Computed values

When SrTc₂Ge₂ (space group Imma) is calculated with r²SCAN, the ω_log (r2SCAN) is 13.1 meV, the London magnetic penetration depth of the defect-free crystal from r2SCAN is 78 nm, the intrinsic coherence length ξ0 from r²SCAN is 429 nm, the Fermi-surface variation of the superconducting energy gap Δ calculated with r2SCAN is 131 %, the electron–phonon coupling constant times mean square phonon energy in r2SCAN is 152 meV² and the μ₀H_c(0 K) is 8 mT.

We ran r²SCAN on Mo₃As₂Te₂ (space group R3m) and found that its ω_log (r2SCAN) is 16.0 meV, its London magnetic penetration depth of the defect-free crystal from r2SCAN is 92 nm, its intrinsic coherence length ξ0 from r²SCAN is 817 nm and its electron–phonon coupling constant times mean square phonon energy in r2SCAN is 174 meV².

When InSnBi (space group R3m) is calculated with r²SCAN, the ω_log (r2SCAN) is 4.6 meV, the London magnetic penetration depth of the defect-free crystal from r2SCAN is 40 nm, the intrinsic coherence length ξ0 from r²SCAN is 64 nm, the Fermi-surface variation of the superconducting energy gap Δ calculated with r2SCAN is 48 % and the electron–phonon coupling constant times mean square phonon energy in r2SCAN is 73 meV².

When Zr6PtPb2 (space group P-62m) is calculated with r²SCAN, the ω_log (r2SCAN) is 11.0 meV, the London magnetic penetration depth of the defect-free crystal from r2SCAN is 68 nm, the ξ0 (clean limit) is 297 nm, the Fermi-surface variation of the superconducting energy gap Δ calculated with r2SCAN is 49 % and the electron–phonon coupling constant times mean square phonon energy in r2SCAN is 101 meV².

When Sc₈O₇N (space group Fm3̄m) is calculated with r²SCAN, the ω_log (r2SCAN) is 32.0 meV, the London magnetic penetration depth of the defect-free crystal from r2SCAN is 51 nm, the intrinsic coherence length ξ0 from r²SCAN is 129 nm, the Fermi-surface variation of the superconducting energy gap Δ calculated with r2SCAN is 54 %, the electron–phonon coupling constant times mean square phonon energy in r2SCAN is 717 meV² and the pair-breaking current density in the absence of defects is 30 MA/cm².

When Ra₂Pt₂Ag (space group Immm) is calculated with r²SCAN, the ω_log (r2SCAN) is 6.2 meV and the electron–phonon coupling constant times mean square phonon energy in r2SCAN is 16 meV².

When ZrNb₂N (space group P4/nmm) is calculated with r²SCAN, the ω_log (r2SCAN) is 15.9 meV, the London magnetic penetration depth of the defect-free crystal from r2SCAN is 56 nm, the intrinsic coherence length ξ0 from r²SCAN is 23 nm, the Fermi-surface variation of the superconducting energy gap Δ calculated with r2SCAN is 47 %, the electron–phonon coupling constant times mean square phonon energy in r2SCAN is 475 meV² and the pair-breaking current density in the absence of defects is 135 MA/cm².

When Ti₃C₂Se (space group P3̄m1) is calculated with r²SCAN, the ω_log (r2SCAN) is 34.0 meV and the electron–phonon coupling constant times mean square phonon energy in r2SCAN is 513 meV².